r2SCAN gives ZrMnRu2 (P4/mmm) a normalized volume derivative of the magnetic moment, (V/M)(dM/dV) of 0.69 and a bulk modulus of 191 GPa.
r2SCAN predicts that the Ba-Au-Sn compound Ba3Au2Sn3 (#63) has a formation energy per atom of -0.77 eV/atom.
r2SCAN gives the Sc-Mn-Co compound ScMnCo4 (#216) a magnetization of 1.48 T and a spin polarisation at the Fermi level of -77 %.
r2SCAN gives francium neptunium fluoride (Fr2NpF6) (#164) a total magnetic moment per atom of 0.00 μB/atom.
r²SCAN+U+rVV10 gives Rb2CuBr2Cl2 (#64) an avg. Bader vol. (Rb) of 27.7 Å3, an avg. Bader vol. (Cu) of 11.3 Å3, an avg. Bader vol. (Br) of 41.8 Å3 and an avg. Bader vol. (Cl) of 26.7 Å3.
r2SCAN predicts that ordered Ga0.875Al0.125P (#216) has an electric field gradient V_zz at Al of 0.00 ×10²¹ V/m².
r²SCAN+rVV10 predicts that C5H5NO4S (P212121) has an electron band mass of 14.00 mₑ.
r2SCAN predicts that HfGeAs (#129) has an Im ε_inter at ħω = 0.5 eV of 28, an Im ε_inter at ħω = 0.75 eV of 23, an Im ε_inter at ħω = 1 eV of 21, an Im ε_inter at ħω = 1.25 eV of 15, an Im ε_inter at ħω = 1.5 eV of 11 and an Im ε_inter at ħω = 2 eV of 14.